LiNb2Cl6 [C2/m] was studied in r²SCAN+rVV10, where its exfoliation energy equals 13.1 meV/Å^2, its exfoliation energy E_exf equals 43 meV per atom, its exfoliation energy for a more favorable stacking order equals 16.0 meV/Å^2, its density of states D(EF) of the free-standing layer equals 0.06 per eV per atom and its monolayer WF equals 5.21 eV.
Within r²SCAN with HSE06 band edges, a vacancy on the sulfur sublattice in olivine-type MgAl₂S₄ (crystallographic site 8d, x/a = 0.16, y/b = 0.5, z/c = 0.24) (remark: further charges may be stable) is found to have a zero-phonon line for hole capture in charge state 0 of 2.34 eV, a Franck–Condon shift for hole capture at charge 0 of 0.99 eV, a mean phonon energy Eph for capture of a hole by the 0 charge state of 37 meV, a lower limit on the Huang–Rhys factor for hole capture by a center of charge 0 of 26.7, a crossing-point barrier for nonradiative multiphonon hole capture by the center in charge state 0 of 0.46 eV and an emission peak energy for radiative hole capture in charge state 0 of 1.35 eV.